With r2SCAN with spin-orbit coupling, we obtain for NaLiCa₄Sb₂O₂ (space group I4/mmm) a spin splitting at the valence edge in r2SCAN of 0.000 meV, a linear coefficient of the valence edge's spin splitting in r2SCAN of 0.00 eV Å, a share of Rashba's pattern in the valence edge's spins in r2SCAN of 0.00 %, a spin splitting at the conduction edge in r2SCAN of 0.000 meV and a linear coefficient of the conduction edge's spin splitting in r2SCAN of 0.00 eV Å.
Calculations on InTaCl₃ (space group R3̄) with r2SCAN with spin-orbit coupling yield a spin splitting at the valence edge in r2SCAN of 0.000 meV, a linear coefficient of the valence edge's spin splitting in r2SCAN of 0.00 eV Å, a share of Rashba's pattern in the valence edge's spins in r2SCAN of 0.00 %, a spin splitting at the conduction edge in r2SCAN of 0.000 meV and a linear coefficient of the conduction edge's spin splitting in r2SCAN of 0.00 eV Å.
Calculations on BiCO₃ (space group R3m) with r2SCAN with spin-orbit coupling yield a spin splitting at the valence edge in r2SCAN of 47 meV, a spin splitting at the conduction edge in r2SCAN of 91 meV, a linear coefficient of the conduction edge's spin splitting in r2SCAN of 0.65 eV Å, a share of Rashba's pattern in the conduction edge's spins in r2SCAN of 84 % and a share of the conduction edge's spins on one axis in r2SCAN of 61 %.
Calculations on K₂Cd₂W₂Te₄Br₃Cl₃ (space group R3) with r2SCAN with spin-orbit coupling yield a spin splitting at the valence edge in r2SCAN of 502 meV, a spin splitting at the conduction edge in r2SCAN of 50 meV and a valley splitting of the valence edge in r2SCAN of 502 meV.
Calculations on WTeSe (space group P-6m2) with r2SCAN with spin-orbit coupling yield a spin splitting at the valence edge in r2SCAN of 323 meV, a spin splitting at the conduction edge in r2SCAN of 30 meV and a valley splitting of the valence edge in r2SCAN of 323 meV.
With r2SCAN with spin-orbit coupling, we obtain for Bi₂TiO₅ (space group Cmc2₁) a spin splitting at the valence edge in r2SCAN of 0.000 meV, a linear coefficient of the valence edge's spin splitting in r2SCAN of 0.03 eV Å, a share of Rashba's pattern in the valence edge's spins in r2SCAN of 0.00 %, a spin splitting at the conduction edge in r2SCAN of 70 meV and a linear coefficient of the conduction edge's spin splitting in r2SCAN of 0.53 eV Å.
Calculations on NaSrHgBi (space group F4̄3m) with r2SCAN with spin-orbit coupling yield a spin splitting at the valence edge in r2SCAN of 167 meV, a linear coefficient of the valence edge's spin splitting in r2SCAN of 2.84 eV Å, a share of Rashba's pattern in the valence edge's spins in r2SCAN of 100 %, a share of the valence edge's spins on one axis in r2SCAN of 50 % and an overall share of the valence edge's spins on one axis in r2SCAN of 33 %.